{"compound": "InN4Sc3", "space_group": "I4/mmm, tetragonal", "method": "HSE06 hybrid DFT", "calculated smallest direct gap [eV]": 1.793}